DFT results

At the r2SCAN+D3(BJ) level, Hg3GeO4 (P1) shows an E_f of -0.87 eV per atom. At the SevenNet-l3i5 (machine-learned potential) level, a two-dimensional crystal of InC12 shows an E_f of -0.04 eV per atom. According to PBEsol, rhombohedral Mg3Hg4Se2Te5 (R3m) has an E_f of -0.51 eV per atom. According to PET-MAD-S 1.6 (machine-learned potential), rhombohedral Ta4Se3S5 (R3m) (remark: doubtful: it includes the strain energy of another functional's geometry) has an E_f of -1.09 eV per atom. At the r2SCAN level, Sn4S2Se5Te (P3m1) (remark: doubtful: it includes the strain energy of another functional's geometry) shows an E_f of -0.37 eV per atom. At the TM level, rhombohedral Ta3W5 (R32) shows an E_f of 0.04 eV per atom. According to PBE, orthorhombic Ca2MnGeSi2 (Fddd) has an E_f of -0.33 eV per atom. At the MACE-MPA-0 (machine-learned potential) level, rhombohedral Pb4HgS5 (R-3m) shows an E_f of -0.42 eV per atom. At the PBEsol level, tetragonal YZrCo2 (P4/mmm) shows an E_f of -0.23 eV per atom. At the vdW-DF2 level, rhombohedral MgZn4SSe4 (R3m) (remark: doubtful: it includes the strain energy of another functional's geometry) shows an E_f of -0.87 eV per atom. According to PBEsol, tetragonal ZrTiFe2Ir2Si2 (P-4m2) has an E_f of -0.68 eV per atom. According to PBEsol, trigonal Ga2PAs (P-3m1) has an E_f of -0.02 eV per atom. At the PET-OMat-S (machine-learned potential) level, tetragonal Li2MnGeSe4 (I-42m) shows an E_f of -0.72 eV per atom. At the TM level, rhombohedral Nb2NiAl3 (R-3m) shows an E_f of -0.53 eV per atom. At the PBEsol level, MnPtNiGa (F-43m) shows an E_f of -0.37 eV per atom. According to PBEsol, trigonal CoPtIr2Si5 (P3m1) has an E_f of -0.48 eV per atom.